Computed values

Formula, System, Method, Remark, d_TS(C–C) of the breaking bond [angstrom], Magnitude of the TS imaginary frequency with the slab atoms held fixed [cm⁻¹], Bader charge on the adsorbate in the transition state (net) [e], ZPVE correction to the forward barrier height [eV]
the reaction CCHCHCC(C)O* → CHCHCC(C)O* + C* on Ir(211), -, rev-vdW-DF2, -, 2.12, 262, -1.10, -0.08
C6* chain scission to 2 CCC* on Mo(321), chain-C6: a chain of bare carbon atoms, rev-vdW-DF2, -, 1.97, 251, -3.72, -0.05
the reaction CHC(O)NC* → CNCO* + CH* on Ru(10-15), -, rev-vdW-DF2, -, 1.83, 414, -1.43, -0.04
ring cleavage of surface-bound cyclo[C(CH2CH3)(O)CHCHCHCH] to give the open-chain species CH3CH2C(O)CHCHCHCH* on Rh(111), -, rev-vdW-DF2, -, 2.11, 433, -0.47, -0.06
reaction CHCHC* → C2H2* + C* on Ni/Si-terminated NiSi(010) (axes b < a < c), -, rev-vdW-DF2, "the barrier may be too low, as DFT didn't follow the whole path", 2.22, 173, -2.60, -0.05